Q: What does r²SCAN+rVV10 give for amorphous Te-Ge-Ag (16 at.% Ge and 13 at.% Ag, balance Te) (remark: a learned potential made the glass)?
A: The ρ is 6.09 g/cm3.

Q: What does r²SCAN+rVV10 give for amorphous SiLaZrON (30.3 at.% Si, 5.7 at.% La, 1.9 at.% Zr, 40.4 at.% O and 21.7 at.% N) (remark: a learned potential made the glass)?
A: The ρ is 3.51 g/cm3.